1. CaLaON (space group P4/mmm): r2SCAN frequency of the highest polar LO mode 528 1/cm
2. CuBSe2 (space group Pna21): r2SCAN frequency of the highest polar LO mode 629 1/cm
3. Ba8In8O19 (space group Cm): r2SCAN frequency of the highest polar LO mode 647 1/cm
4. MnZrS3 (space group P21/m): r²SCAN and PBEsol+U frequency of the highest polar LO mode 374 1/cm